Calculated properties

## M-fergusonite lutetium niobate, P_O (3-fold site), 1 in 16
SCAN+rVV10 results
remark: doubtful: it includes the strain energy of another functional's geometry
substitutional energy: 8.12 eV

## Y4Zn3In [R-3m], Hg substituting for In, 1 in 4
PET-OMAD-S (machine-learned potential) results
substitutional energy: -0.05 eV